compound, case, method, remark, energy of the defect at the boundary minus that of the same defect in bulk TiSi₂ [eV]
in-plane diffusion of the N interstitial within the (011) twin boundary in C54 TiSi₂, with a the shortest axis and c the longest, DFT-r2SCAN, not checked against measurements, -0.31